Computed values

ordered Na<sub>0.75</sub>Li<sub>0.25</sub>H (Pm-3m, No. 221) was studied in DFT (PBE), where its m<sub>e</sub>* equals 0.65 m0.
Within r2SCAN+D4, a 2D sheet of Sb<sub>2</sub>Se<sub>2</sub>Te (R-3m, No. 166) (thickness of 2 layers) is found to have a VBM depth below vacuum of 5.4 eV.
Co2Cu2Al (Imm2) was studied in PET-OMat-S (machine-learned potential) (remark: without LO-TO splitting), where its highest optical phonon frequency at Γ equals 316 1/cm.
Within HSE06 hybrid DFT, the AlSb(110) surface (t<sub>film</sub> = 17.4 Å) is found to have a VBM depth below vacuum of 5.3 eV. When it is measured, the ionisation energy is 5.15 eV (single crystal, (110) face, photoelectric threshold).
Within SevenNet-l3i5 (machine-learned potential), MnN<sub>2</sub>V (R-3m, No. 166) is found to have a bulk modulus of 300 GPa.
Within r2SCAN meta-GGA, a neutral missing Nb atom (next to 2 C and 4 N) in CNNb<sub>2</sub> (Pmm2, No. 25) (supercell size: 32 atoms, reference: pure elements) (remark: doubtful: it includes the strain energy of another functional's geometry) is found to have an energy of formation of 4.1 eV.
Mn substituting for Ni in CoNi<sub>3</sub>Si<sub>8</sub> (Pm-3m, No. 221) (1 out of 6) was studied in MACE-MPA-0 (machine-learned potential), where its substitution energy equals 0.4 eV.
LiBa3N (P63/mmc) was studied in r2SCAN+rVV10, where its density of states within about 0.4 eV of the Fermi energy equals 0.753 states/eV per atom.